Calculated properties

- rhombohedral TlBi (R-3m): r²SCAN (remark: doubtful: it includes the strain energy of another functional's geometry) total energy with respect to the CsCl structure type -38.84 meV/atom
- TlI (Fm-3m): PET-MAD-S 1.6 (machine-learned potential) (remark: doubtful: it includes the strain energy of another functional's geometry) total energy with respect to the CsCl structure type -11.17 meV/atom